Computed values

iron(III) oxychloride in P2/c by DFT (LDA) -> largest atomic spin magnetic moment 3.777 μ_B
ReW3S6Se2 in P3m1 by DFT-HSE06 -> largest atomic spin magnetic moment 0.649 μ_B
Na2Li4MnCl8 in I4/mmm by RPBE -> largest atomic spin magnetic moment 4.363 μ_B
wolframite-type MnMoO4 in P2/c by DFT-PBEsol -> largest atomic spin magnetic moment 3.625 μ_B
LuScSi2O7 in C2, neutral interstitial H atom, periodic cell with 33 atoms by DFT-r2SCAN -> largest atomic spin magnetic moment 0.287 μ_B
MnZn3 in P63/mmc, (0001) surface, 6.5 Å film by vdW-DF -> largest atomic spin magnetic moment 3.914 μ_B
Li6VCl8 in Fm-3m by mBJ -> largest atomic spin magnetic moment 2.662 μ_B
carbon, substitutional N dopant in a sheet, 1 of 32 replaced by DFT-HSE06 -> largest atomic spin magnetic moment 0.170 μ_B